First-principles data

non-crystalline HfO2 with 6.7 surface OH groups per square nanometer, reaction [C4H7O2]* + Hf(NMe2)4 → NMe2* + [C4H7O2]Hf(NMe2)3* (Hf(NMe2)4 = tetrakis(dimethylamido)hafnium) at a full inhibitor layer of butanoic acid (bound by nPrCOOH + OH* → C4H7O2* + H2O; 5.0 per nm²), 1.19 nm² supercell, gas pressure 10 Pa
functional: transition-state theory on rev-vdW-DF2//r²SCAN+rVV10
remark: not checked against measurements; from a constrained structure, not a true saddle; one patch of a glass that a learned potential made; the final products' energy is unknown; with estimated vibrations
lg(r_net / s⁻¹) per site, competing pathways excluded, T = 150 °C: -44.4
lg(r_net / s⁻¹) per site, competing pathways excluded, T = 250 °C: -37.4
lg(r_net / s⁻¹) per site, competing pathways excluded, T = 350 °C: -32.6

non-crystalline SiO2 with 4.1 surface OH groups per square nanometer, reaction O-H* + Mo(MeCp)(CO)2(NO) → O-Mo(CO)2(NO)* + MeCpH (Mo(MeCp)(CO)2(NO) = dicarbonyl(methylcyclopentadienyl)(nitrosyl)molybdenum) at a full inhibitor layer of (dimethylamino)trimethylsilane (bound by SiMe3(NMe2) + H* → SiC3H9* + C2H7N; 2.8 per nm²), 1.45 nm² supercell, gas pressure 10 Pa
functional: transition-state theory on rev-vdW-DF2//r²SCAN+rVV10
remark: not checked against measurements; a higher saddle may lie on the way; a structure isn't fully relaxed; from a constrained structure, not a true saddle; one patch of a glass that a learned potential made; the slab has a lower form; with estimated vibrations
lg(r_net / s⁻¹) per site, competing pathways excluded, T = 150 °C: -40.3
lg(r_net / s⁻¹) per site, competing pathways excluded, T = 250 °C: -32.8
lg(r_net / s⁻¹) per site, competing pathways excluded, T = 350 °C: -27.7

bare W(110), reaction W-[C4H11Si]* + HfCl4 → W-HfCl3* + [C4H11Si]Cl at a full inhibitor layer of butylsilane (bound by SiH3(nBu) → SiC4H11* + ½ H2; 4.7 per nm²), 1.48 nm² cell, gas at 10 Pa
functional: transition-state theory on optB88-vdW//r²SCAN+rVV10
remark: not checked against measurements; from a constrained structure, not a true saddle; the final products' energy is unknown; with estimated vibrations
lg(r_net / s⁻¹) per site, competing pathways excluded, T = 150 °C: -32.5
lg(r_net / s⁻¹) per site, competing pathways excluded, T = 250 °C: -26.6
lg(r_net / s⁻¹) per site, competing pathways excluded, T = 350 °C: -22.5

TiN(111) capped by 1 ML O in the next-layer N positions, with one in three O bearing H, reaction O-H* + Ru(cymene)(chd) → O-Ru(cymene)(chd·H)* (Ru(cymene)(chd) = (1,3-cyclohexadiene)(p-cymene)ruthenium), 0.93 nm² supercell, gas pressure 10 Pa
functional: transition-state theory on r²SCAN+rVV10
remark: this method missed its lab check on sticking probabilities; a higher saddle may lie on the way; crowded by its periodic images; the product can fall back, so it assumes a further step that takes 1 s
lg(r_net / s⁻¹) per site, competing pathways excluded, T = 150 °C: -7.3
lg(r_net / s⁻¹) per site, competing pathways excluded, T = 250 °C: -8.2
lg(r_net / s⁻¹) per site, competing pathways excluded, T = 350 °C: -9.3
lg(r_net / s⁻¹) per site, competing pathways excluded, T = 450 °C: -10.1

clean Cu(111), reaction C2F3O2* → C2F3O* + O* at a full inhibitor layer of CF3COOH (bound by CF3COOH → C2O2F3* + ½ H2; 6.1 per nm²), in-plane cell area 1.48 nm²
functional: transition-state theory on rev-vdW-DF2//r²SCAN+rVV10
remark: r2SCAN+rVV10 missed its lab check on layers' densities and losses; faster ways of decomposing weren't searched; other bonds change too; the product can fall back, so it assumes a further step that takes 1 s; the products may lie far above their lowest places; with estimated vibrations
lg(r_net / s⁻¹) per site, competing pathways excluded, T = 150 °C: -22.2
lg(r_net / s⁻¹) per site, competing pathways excluded, T = 250 °C: -18.0
lg(r_net / s⁻¹) per site, competing pathways excluded, T = 350 °C: -15.2
lg(r_net / s⁻¹) per site, competing pathways excluded, T = 450 °C: -13.1

non-crystalline TiO2 with 4.1 surface OH groups per square nanometer, reaction O-H* + HfCl4 → O-HfCl3* + HCl at a full inhibitor layer of trimethoxy(propyl)silane (bound by Si(nPr)(OMe)3 + H* → SiC5H13O2* + CH4O; 2.0 per nm²), 1.46 nm² supercell, gas pressure 10 Pa
functional: transition-state theory on r²SCAN+rVV10
remark: not checked against measurements; from a constrained structure, not a true saddle; one patch of a glass that a learned potential made; the rate leaves out the wait in a deeper state, so may be far too fast; the top may be a constrained point on the way into the layer; with estimated vibrations
lg(r_net / s⁻¹) per site, competing pathways excluded, T = 250 °C: 3.6
lg(r_net / s⁻¹) per site, competing pathways excluded, T = 350 °C: 3.6

w-CoO(0001) with a bridging OH density of 5.7 × 10¹⁴ cm⁻² (Co native oxide model), reaction O-[C6H11]* + MoO2Cl2 → O-MoOCl2(O[C6H11])* at a full inhibitor layer of 3-hexyne (bound by hexyne + H* → C6H11*; 2.8 per nm²), less one molecule per cell,, 1.40 nm² supercell, gas pressure 10 Pa
functional: transition-state theory on HSE06-D3(BJ)//r²SCAN+rVV10
remark: not checked against measurements; an unconfirmed saddle; its electronic state is in doubt; other bonds change too; the product can fall back, so it assumes a further step that takes 1 s; with estimated vibrations
lg(r_net / s⁻¹) per site, competing pathways excluded, T = 250 °C: -11.4
lg(r_net / s⁻¹) per site, competing pathways excluded, T = 400 °C: -7.7
lg(r_net / s⁻¹) per site, competing pathways excluded, T = 550 °C: -7.6

amorphous MoO3 with 4.1 OH per nm² (a model of molybdenum's native oxide), reaction [C2H5O]* + MoO2Cl2 → Cl* + [C2H5O]MoO2Cl at a full inhibitor layer of ethanol (bound by EtOH + OH* → C2H5O* + H2O; 3.4 per nm²), less one molecule per cell,, 1.46 nm² cell, gas at 10 Pa
functional: transition-state theory on ωB97M-V//r²SCAN+rVV10
remark: not checked against measurements; from a constrained structure, not a true saddle; in the adsorbed product the ligand only bridges to the surface; one patch of a glass that a learned potential made; the constraint may raise the top; the products lie above the transition state; with estimated vibrations
lg(r_net / s⁻¹) per site, competing pathways excluded, T = 250 °C: 3.2
lg(r_net / s⁻¹) per site, competing pathways excluded, T = 400 °C: 3.0
lg(r_net / s⁻¹) per site, competing pathways excluded, T = 550 °C: 2.4

clean Ru(0001), reaction RuO4 → RuO4* (between the inhibitors) at a full inhibitor layer of 1-hexyne (bound by BuCCH → C6H9* + ½ H2; 6.3 per nm²), less one molecule per cell,, 1.57 nm² supercell, gas pressure 10 Pa
functional: transition-state theory on optB88-vdW//r²SCAN+rVV10
remark: not checked against measurements; from a constrained structure, not a true saddle; the adsorbed precursor is ionized, so this holds only at about one per cell; the top may be a constrained point on the way into the layer; with estimated vibrations
lg(r_net / s⁻¹) per site, competing pathways excluded, T = 150 °C: 4.3
lg(r_net / s⁻¹) per site, competing pathways excluded, T = 250 °C: 4.1
lg(r_net / s⁻¹) per site, competing pathways excluded, T = 350 °C: 2.0

disordered RuO2 on Ru(0001) with an OH density of 3.8 nm⁻² (ruthenium native-oxide model), reaction O-H* + Ru(EtCp)2 → O-Ru(EtCp)* + EtCpH (Ru(EtCp)2 = bis(ethylcyclopentadienyl)ruthenium) at a full inhibitor layer of acetic acid (bound by AcOH + OH* → C2H3O2* + H2O; 3.8 per nm²), less one molecule per cell,, 1.57 nm² supercell, gas pressure 10 Pa
functional: transition-state theory on optB88-vdW//r²SCAN+rVV10
remark: not checked against measurements; its electronic state is in doubt; one patch of a glass that a learned potential made; the reference layer relaxed to a lower form; with estimated vibrations
lg(r_net / s⁻¹) per site, competing pathways excluded, T = 150 °C: -11.2
lg(r_net / s⁻¹) per site, competing pathways excluded, T = 250 °C: -9.4
lg(r_net / s⁻¹) per site, competing pathways excluded, T = 350 °C: -8.2

non-crystalline Al2O3 with 7.2 surface OH groups per square nanometer, reaction O-[C3H9Si]* + InMe3 → O-InMe2* + [C3H9Si]Me (InMe3 = trimethylindium) at a full inhibitor layer of (dimethylamino)trimethylsilane (bound by SiMe3(NMe2) + H* → SiC3H9* + C2H7N; 2.7 per nm²), 1.11 nm² supercell, gas pressure 10 Pa
functional: transition-state theory on rev-vdW-DF2//r²SCAN+rVV10
remark: not checked against measurements; one patch of a glass that a learned potential made; the slab has a lower form; with estimated vibrations
lg(r_net / s⁻¹) per site, competing pathways excluded, T = 150 °C: -17.9
lg(r_net / s⁻¹) per site, competing pathways excluded, T = 250 °C: -14.7
lg(r_net / s⁻¹) per site, competing pathways excluded, T = 350 °C: -12.5

clean Mo(110), reaction Mo(CO)6 → Mo(CO)5* + CO* at a full inhibitor layer of ethanethiol (bound by EtSH → C2H5S* + ½ H2; 5.9 per nm²), less one molecule per cell,, 1.54 nm² supercell, gas pressure 10 Pa
functional: transition-state theory on r²SCAN+rVV10
remark: not checked against measurements; from a constrained structure, not a true saddle; the inhibitors move aside, over an unknown barrier; the top may be a constrained point on the way into the layer; with estimated vibrations
lg(r_net / s⁻¹) per site, competing pathways excluded, T = 150 °C: -15.3
lg(r_net / s⁻¹) per site, competing pathways excluded, T = 250 °C: -13.0
lg(r_net / s⁻¹) per site, competing pathways excluded, T = 350 °C: -11.4

amorphous Si3N4 with 4.3 NH2 and 4.3 NH per nm², reaction Mo(CO)6 → Mo(CO)5* + CO at a full inhibitor layer of octylphosphonic acid (bound by OctPO3H2 + NH2* → PC8H18O3* + NH3; 4.3 per nm²), 1.16 nm² cell, gas at 10 Pa
functional: transition-state theory on HSE06-D3(BJ)//r²SCAN+rVV10
remark: not checked against measurements; from a constrained structure, not a true saddle; its edge-sharing tetrahedra may be unusually reactive; one patch of a glass that a learned potential made; other bonds change too; the final products' energy is unknown; the slab has a lower form; with estimated vibrations
lg(r_net / s⁻¹) per site, competing pathways excluded, T = 150 °C: -100.2
lg(r_net / s⁻¹) per site, competing pathways excluded, T = 250 °C: -81.1
lg(r_net / s⁻¹) per site, competing pathways excluded, T = 350 °C: -68.1

amorphous Si2N2O with 1.7 NH2, 3.4 OH and 3.4 NH per nm², reaction O-H* + RuCp2 → O-Ru(C5H5)* + CpH (RuCp2 = bis(cyclopentadienyl)ruthenium), 1.18 nm² cell, gas at 10 Pa
functional: transition-state theory on rev-vdW-DF2//r²SCAN+rVV10
remark: this method missed its lab check on sticking probabilities; its edge-sharing tetrahedra may be unusually reactive; one patch of a glass that a learned potential made; the product can fall back, so it assumes a further step that takes 1 s; the slab has a lower form
lg(r_net / s⁻¹) per site, competing pathways excluded, T = 150 °C: -20.9
lg(r_net / s⁻¹) per site, competing pathways excluded, T = 250 °C: -16.0
lg(r_net / s⁻¹) per site, competing pathways excluded, T = 350 °C: -12.6
lg(r_net / s⁻¹) per site, competing pathways excluded, T = 450 °C: -10.4

clean C54-TiSi2(001) surface, reaction Hf(NMe2)4 → C8H23HfN4* + H* (by C-H scission; Hf(NMe2)4 = tetrakis(dimethylamido)hafnium) at a full inhibitor layer of acetic acid (bound by AcOH → C2H3O2* + H*; 3.2 per nm²), less one molecule per cell,, 1.57 nm² supercell, gas pressure 10 Pa
functional: transition-state theory on r²SCAN+rVV10
remark: not checked against measurements; assumes that the H is carried off; the slab has a lower form; with estimated vibrations
lg(r_net / s⁻¹) per site, competing pathways excluded, T = 150 °C: -5.9
lg(r_net / s⁻¹) per site, competing pathways excluded, T = 250 °C: -2.3
lg(r_net / s⁻¹) per site, competing pathways excluded, T = 350 °C: -1.6